When RuHf2B2 in P4/mbm is calculated with r2SCAN, the real part of the dielectric function at 633 nm is 9.4 and the optical dielectric constant (imaginary part, 633 nm) is 20.
When Ac2LaK3S6 in C2/m is calculated with r2SCAN+rVV10, the average volume of potassium atoms by Bader partitioning is 21.7 Å³, the average volume of lanthanum atoms by Bader partitioning is 21.8 Å³, the average volume of actinium atoms by Bader partitioning is 25.0 Å³ and the average volume of sulfur atoms by Bader partitioning is 37.2 Å³.
We ran r2SCAN+rVV10 on GeSF2 in Pnna and found that its n-type DOS effective mass is 0.53 mₑ, its NC (300 K) is 9.7e+18 per cm³, its spacing of the two lowest CBs is 0.41 eV, its valence-band hole effective mass is 2.1 mₑ, its effective hole mass for density of states calculations is 2.2 mₑ and its NV (300 K) is 8.2e+19 per cm³.
We ran HSE06 on SmPmTl2Se4 in P2/m (remark: 4f levels left out) and found that its theoretical minimum direct band gap is 1.75 eV, its theoretical SOC-corrected band gap is 1.60 eV and its theoretical Eg^dir (with SOC) is 1.71 eV.
We ran r2SCAN on La5Mg3 in Cmmm and found that its ΔHf is -0.04 eV per atom.
We ran r2SCAN on ZrIn3 in I4/mmm and found that its free-carrier plasma energy without interband screening is 4.48 eV, its minimum Drude plasma frequency over polarization directions is 4.23 eV, its lowest-energy plasmon is 12.84 eV, its total solar absorptance of an opaque surface is 44 %, its visible transmittance T_vis at a film thickness of 10 nm is 11 % and its hyperbolic spectral bandwidth Δ(ħω) is 0.00 eV.
We ran r2SCAN on ZrScSe3 in P-6c2 (remark: metallic, and in good metals electrons carry most of the heat) and found that its ratio of bulk modulus to shear modulus is 1.29, its longitudinal speed of sound is 4.31 km/s, its transverse elastic wave velocity vt is 2.66 km/s, its mean sound velocity vm is 2.94 km/s, its characteristic Debye temperature Θ is 301 K and its κ_min is 0.64 W/(m K).
When YPdPt4Al2 in I4/mmm is calculated with r2SCAN (remark: metallic, and in good metals electrons carry most of the heat), the ratio of bulk modulus to shear modulus is 2.38, the longitudinal speed of sound is 4.57 km/s, the transverse elastic wave velocity vt is 2.37 km/s, the mean sound velocity vm is 2.65 km/s, the characteristic Debye temperature Θ is 315 K and the κ_min is 0.82 W/(m K).